Calculated properties

## m-HfO₂, aluminum-strontium pair (Al_Hf–Sr_Hf)
r2SCAN results
remark: the host may rearrange around Al_Hf–Sr_Hf(-1)
metastable transition level above valence band (-1/-2): 1.06 eV